Simulation summary

We ran TM on tetragonal ordered Hf2Sn0.5Ge0.5 (space group P4/mcc) and found that its density of states within about 0.4 eV of the Fermi level is 0.482 states/eV per atom.
We ran r²SCAN+SOC on a neutral V_W center (site 2 of 6) in orthorhombic ordered Hf0.5Ti0.5W7 (space group Cmmm) (32-atom cell, chemical potentials of the pure elements) (remark: doubtful: it includes the strain energy of another functional's geometry) and found that its formation energy is 4.33 eV.
We ran r2SCAN on a (001) slab of orthorhombic PdAg2 intermetallic (space group Pnma) (9.1 Å thin film) (remark: doubtful) and found that its work function is 4.49 eV.
We ran r2SCAN on an Ag_Au center in cubic MgScPtAu intermetallic (space group F-43m) (1 of 16 replaced) and found that its lattice constant a is 6.544 Å, its mean distance from the doped site to its 8 nearest neighbours is 2.850 Å and its change in volume per atom is 0.043 %.
When a neutral V_Ba center in triclinic BaMg3Ga2 intermetallic (space group P-1) (36 atoms/cell) is calculated with HSE06, the density of states within about 0.4 eV of the Fermi level is 0.432 states/eV per atom.
We ran r²SCAN+SOC on a (11-20) slab of hexagonal Hf4GePN2 (space group P-6m2) (8.2 Å thin film) (remark: doubtful: it includes the strain energy of another functional's geometry) and found that its surface energy is 1.87 J/m2.
We ran MACE-MPA-0 (machine-learned potential) on a (100) slab of tetragonal SrScPd2Al intermetallic (space group I-4m2) (8.5 Å thin film) and found that its surface energy is 0.93 J/m2.
We ran LDA on a (0001) slab of rhombohedral chromium carbide Cr3C2 (space group R-3c) (9.1 Å thin film) and found that its density of states within about 0.2 eV of the Fermi level is 0.817 states/eV per atom.
When a (101) slab of scheelite-type CaMoO4 (14.2 Å thin film) is calculated with AM05, the electron affinity is 2.21 eV.
When Ta2ReMn (space group Pmma) is calculated with PBEsol, the bulk modulus is 278 GPa.
We ran TM on a (001) slab of orthorhombic titanium tungsten silicide TiWSi (space group Pnma) (8.0 Å thin film) and found that its density of states within about 0.2 eV of the Fermi level is 0.590 states/eV per atom.
When a neutral V_Y center (site 1 of 2) in trigonal Y2ZnGa3 intermetallic (space group P3m1) (24 atoms/cell) is calculated with r2SCAN, the mean outward shift of the defect site's first shell of neighbours is -0.068 Å and the largest shift of a host atom is 0.320 Å.
We ran MS0 on a neutral V_Pt center (8-fold site) in tetragonal Nb4Pt5Sn5 intermetallic (space group I-4) (28-atom cell, chemical potentials of the pure elements) (remark: doubtful: it includes the strain energy of another functional's geometry) and found that its formation energy is 4.69 eV.
When rhombohedral SnGe4Si9 (space group R3m) is calculated with GFN1-xTB (tight binding), the density of states within about 0.4 eV of the Fermi level is 0.117 states/eV per atom.
When the (001) surface of IrAsTe (space group P213) (12.3 Å film) is calculated with HSE06, the surface energy is 1.22 J/m2.
We ran vdW-DF2 on a (001) slab of monoclinic Ag6Al intermetallic (space group C2/m) (6.3 Å thin film) (remark: doubtful: it includes the strain energy of another functional's geometry) and found that its surface energy is 0.76 J/m2.